Q: What does DFT (r2SCAN) give for Zr2CO in P63/mmc?
A: The mean atomic volume is 12.8 Å³/atom.